First-principles data

Ni5InP [P4/mmm, no. 123] by r2SCAN => enthalpy of formation -0.3 eV/atom
MgHfCdB3 [P-3m1, no. 164] by r2SCAN => enthalpy of formation -0.6 eV/atom
CsPbBO3 [P213, no. 198] by HSE06 => enthalpy of formation -1.9 eV/atom
Cu2Al2Si3P7 [C2, no. 5] by r2SCAN => enthalpy of formation -0.4 eV/atom
BaSi6 [Cmcm, no. 63] by r2SCAN => enthalpy of formation -0.1 eV/atom
KMgHF2 [P-3m1] by r2SCAN+rVV10 => enthalpy of formation -2.5 eV/atom
HfZnGaAl [Pmmm] by r2SCAN => enthalpy of formation -0.4 eV/atom
Sr3LaSb3 [R3c, no. 161] by r2SCAN => enthalpy of formation -1.4 eV/atom
LuRhC2 [Amm2, no. 38] by r2SCAN+rVV10 => enthalpy of formation -0.4 eV/atom
Na5(HPO4)(PO4) [Pm, no. 6] by r2SCAN => enthalpy of formation -2.2 eV/atom
LiBi3O4I2 [Amm2] by r2SCAN => enthalpy of formation -1.3 eV/atom
Zr2Nb2MoAl [Ama2] by PBEsol => enthalpy of formation -0.2 eV/atom